Pb5Se3Te2 [Immm] | PET-OMat-S (machine-learned potential) | lowest optical phonon at the zone centre (negative if imaginary) -33.73 cm⁻¹
PbGe3Se2Te2 [Cm] | DFT-PBEsol | lowest optical phonon at the zone centre (negative if imaginary) 46.84 cm⁻¹
Ar (argon) [Pm-3n] | SevenNet-l3i5+D3(BJ) (machine-learned potential) | lowest optical phonon at the zone centre (negative if imaginary) -50.67 cm⁻¹
Bi2Si2O7 [C2/m], at 3 GPa | DFT-PBEsol | lowest optical phonon at the zone centre (negative if imaginary) 58.08 cm⁻¹ | mean electronic relative permittivity 4.321 | long-wavelength refractive index (mean over directions) 2.079
Ca2Co2BSi [Immm], -3% biaxial strain in the (100) plane, other dimensions held | DFT-HSE06 | lowest optical phonon at the zone centre (negative if imaginary) 109.6 cm⁻¹
VRh3 [Pm-3m], -1.2% uniaxial strain along [001] | DFT-PBEsol | lowest optical phonon at the zone centre (negative if imaginary) 133.8 cm⁻¹
Si (elemental silicon) [Pbam] | DFT-PBEsol | lowest optical phonon at the zone centre (negative if imaginary) 88.84 cm⁻¹ | mean lattice thermal conductivity at 300 K 49.00 W/(m K) | mean lattice thermal conductivity at 300 K with a single isotope of each element 50.35 W/(m K) [expt.: Si (Fd-3m): thermal conductivity 150 W/(m K) (bulk)]
La3Ag2Al [P-3m1] | DFT-PBEsol | lowest optical phonon at the zone centre (negative if imaginary) 41.17 cm⁻¹
CrRh4 [I4/m], +1% uniaxial strain along [100], other dimensions held | DFT-r2SCAN | lowest optical phonon at the zone centre (negative if imaginary) 159.4 cm⁻¹
In2Ga3N2As3 [Imm2] | DFT-PBEsol | lowest optical phonon at the zone centre (negative if imaginary) 44.51 cm⁻¹
Na2PtSe2 [Cmc21], +2.4% uniaxial strain along [010], other dimensions held | DFT-PBEsol | lowest optical phonon at the zone centre (negative if imaginary) 19.36 cm⁻¹
TaVS5 [P-1] | DFT-PBEsol | lowest optical phonon at the zone centre (negative if imaginary) 85.66 cm⁻¹